the reaction N2O* → NO* + N* on Mo(110) precovered with 2.3 acac per nm², 1.75 nm² cell, acac: acetylacetonate | harmonic transition-state theory on optB88-vdW//rev-vdW-DF2 (remark: the same calculation in rev-vdW-DF2 missed its lab check on clean surfaces' barriers; the layer has a lower arrangement that the search missed; the barrier may be too high, as the path starts above the reactants' lowest state; the layer rearranges into a higher form than its reference, and a lower one may exist) | log10(k_rev/s⁻¹) at 300 °C, per site at unit coverages -10.5 | log10 of the reactive sticking coefficient at 300 °C, neglecting site blocking by the layer 0.0